melt-quenched amorphous InGaZnO$_{4}$ (quench rate 270 K/ps), Ga atom (bonded to 5 O; 3.70 Å from the defect) at an O vacancy (charge 0; the missing O was bonded to 1 In and 3 Zn; nearest metals In at 1.4 Å, Zn at 1.7 Å, Zn at 2.1 Å, Zn at 2.4 Å and Ga at 3.7 Å) | LAK on r2SCAN geometries (remark: such values missed their lab check; a learned potential made the glass) | C_Q (e²qQ/h) of ⁷¹Ga: -20.7 MHz